Computed values

Calculations on hexagonal Nb2CoNi3 (P63/mmc, hexagonal) with GGA-PBEsol yield an electronic DOS in a window of about ±0.4 eV centered on the Fermi energy of 1.396 states/eV per atom, a spin polarisation near the Fermi level of -1.28 % and a largest local magnetic moment (spin contribution) of 0.608 μB.

Calculations on cobalt on the copper site in rhombohedral perovskite LaCuO3 (site fraction 1/8) with GGA-PBEsol yield an electronic DOS in a window of about ±0.4 eV centered on the Fermi energy of 0.330 states/eV per atom, a spin polarisation near the Fermi level of -26.42 %, a net spin magnetic moment per cell of 1.975 μB and a largest local magnetic moment (spin contribution) of 0.950 μB.

Calculations on cubic ScPtNiSn (F-43m, cubic) with r²SCAN yield an electronic DOS in a window of about ±0.4 eV centered on the Fermi energy of 0.555 states/eV per atom.

Calculations on orthorhombic RuIrO4 (Cmmm, orthorhombic) with OFR2 yield an electronic DOS in a window of about ±0.4 eV centered on the Fermi energy of 0.488 states/eV per atom.

With r²SCAN+SOC, we obtain for trigonal ordered Zr0.75Ti0.25Pd3 (P-3m1, trigonal) an electronic DOS in a window of about ±0.4 eV centered on the Fermi energy of 0.255 states/eV per atom and a TiPd3–ZrPd3 mixing energy (P63/mmc endmembers as reference) of 6.563 meV/atom.

With r²SCAN, we obtain for a neutral Ag vacancy (site 2 of 2) in Ag2SnSb (P21/m) (32-atom cell) an electronic DOS in a window of about ±0.4 eV centered on the Fermi energy of 0.358 states/eV per atom.

Calculations on a neutral interstitial lithium atom in trigonal ordered PtS0.6Se1.2Te0.2 (P3m1, trigonal) (45-atom supercell) with r²SCAN yield an electronic DOS in a window of about ±0.4 eV centered on the Fermi energy of 0.277 states/eV per atom.

With HISS, we obtain for a neutral Mg-on-Rh antisite (14-fold site) in MgZr3Rh4 (R-3m) (32-atom cell) an electronic DOS in a window of about ±0.4 eV centered on the Fermi energy of 0.523 states/eV per atom.

With rVV10, we obtain for the neutral chromium self-interstitial in orthorhombic CuInCrS4 (Imma, orthorhombic) (28-atom supercell) an electronic DOS in a window of about ±0.4 eV centered on the Fermi energy of 0.294 states/eV per atom, a spin polarisation near the Fermi level of 66.83 %, a net spin magnetic moment per cell of 13.99 μB and a largest local magnetic moment (spin contribution) of 2.709 μB.

With r²SCAN+SOC, we obtain for a neutral missing zinc atom in tetragonal Sc5Pd4Zn (P4/mmm, tetragonal) (40-atom supercell) an electronic DOS in a window of about ±0.4 eV centered on the Fermi energy of 0.680 states/eV per atom.

Calculations on calcium on the barium site (site 2 of 2) in trigonal Ba3ScNb2O9 (P-3m1, trigonal) (site fraction 1/6) with r²SCAN yield an electronic DOS in a window of about ±0.4 eV centered on the Fermi energy of 0.218 states/eV per atom.

With r²SCAN+SOC, we obtain for a neutral missing aluminum atom (site 2 of 2) in tetragonal ordered IrGa0.2Al0.8 (P4/mmm, tetragonal) (40-atom supercell) an electronic DOS in a window of about ±0.4 eV centered on the Fermi energy of 0.142 states/eV per atom.